First-principles data

Compound & Space group & Case & Functional & Remark & Result \\
\hline
Na$_4$MgSi$_2$Se$_6$ & C2, #5 & -3% uniaxial strain along [100] & GGA-PBEsol & - & energy relative to the unstrained cell 3.944 meV/atom; uniaxial stress, positive in tension -1.690 GPa \\
ordered Ge$_{0.5}$Sn$_{0.5}$Te & P4/mmm, #123 & +1.5% shear strain between [001] and [110] & GGA-PBEsol & - & energy relative to the unstrained cell 0.414 meV/atom; shear stress 0.330 GPa \\
Fe2Pd3Ni3 & Pmmm & -3% biaxial strain in the (001) plane & LDA & - & energy relative to the unstrained cell 21.09 meV/atom; mean in-plane stress, positive in tension -9.980 GPa \\
SnSi3O8 & C2 & +4.5% biaxial strain in the (001) plane & MACE-MPA-0+D3(BJ) (machine-learned potential) & doubtful: the cells may differ in a second way, such as a distortion that only some of them made, so their differences needn't come from the stated change & energy relative to the unstrained cell 5.233 meV/atom \\
UPt$_2$Sn & P6$_3$/mmc, #194 & +2.4% biaxial strain in the (0001) plane, other dimensions held & PET-OMat-S (machine-learned potential) & doubtful: it relaxed to a cell whose proportions differ from the given one's by over 8% & energy relative to the unstrained cell 20.18 meV/atom; mean in-plane stress, positive in tension 5.368 GPa \\
As2Se3 & C2/m & +2% uniaxial strain along [010], other dimensions held & r²SCAN+D3(BJ) & - & energy relative to the unstrained cell 3.120 meV/atom; uniaxial stress, positive in tension 2.113 GPa \\
SrLa$_2$Cu$_3$Ag$_3$ & P-62m, #189 & +1.6% uniaxial strain along [11-20], other dimensions held & PET-MAD-S 1.6 (machine-learned potential) & - & energy relative to the unstrained cell 1.684 meV/atom; uniaxial stress, positive in tension 1.507 GPa \\
ordered Zr$_{0.5}$Ti$_{1.5}$B & P-1, #2 & -1.5% biaxial strain in the (100) plane & PET-MAD-S 1.6 (machine-learned potential) & - & energy relative to the unstrained cell 5.777 meV/atom; mean in-plane stress, positive in tension -4.322 GPa \\
CdI2-type silicon(IV) sulfide & P-3m1, #164 & +6.75% shear strain between [0001] and [1-100] & PBEsol+D3(BJ) & - & energy relative to the unstrained cell 4.136 meV/atom; shear stress 1.009 GPa \\
KRbCd$_2$Ir$_2$Cl$_{12}$ & C2, #5 & +2% uniaxial strain along [100] & GGA-PBEsol & - & energy relative to the unstrained cell 0.283 meV/atom; uniaxial stress, positive in tension 0.267 GPa \\
Co$_3$Pt$_2$ & P-3m1, #164 & +0.75% biaxial strain in the (0001) plane & EAM (force field) & - & energy relative to the unstrained cell 1.420 meV/atom; mean in-plane stress, positive in tension 2.356 GPa \\
Sn$_4$Ta$_4$TeSe$_3$ & I4mm, #107 & +2% biaxial strain in the (001) plane, other dimensions held & r²SCAN+D3(BJ) & doubtful & energy relative to the unstrained cell 9.941 meV/atom \\
YAu$_2$GaAl & P4/nmm, #129 & +1.6% biaxial strain in the (001) plane & r²SCAN & doubtful & energy relative to the unstrained cell 3.477 meV/atom \\
HfSnO$_4$ & Pmn2$_1$, #31 & +3% uniaxial strain along [001] & GGA-PBEsol & - & energy relative to the unstrained cell 4.212 meV/atom; uniaxial stress, positive in tension 3.809 GPa \\
ordered Sn$_{0.6}$Ge$_{0.4}$ & Imm2, #44 & -0.5% uniaxial strain along [001] & GFN1-xTB (tight binding) & - & energy relative to the unstrained cell 0.095 meV/atom; uniaxial stress, positive in tension -0.186 GPa \\
MoRu12 & Im-3 & +1.5% biaxial strain in the (001) plane & GFN1-xTB (tight binding) & - & energy relative to the unstrained cell 4.747 meV/atom; mean in-plane stress, positive in tension 3.061 GPa \\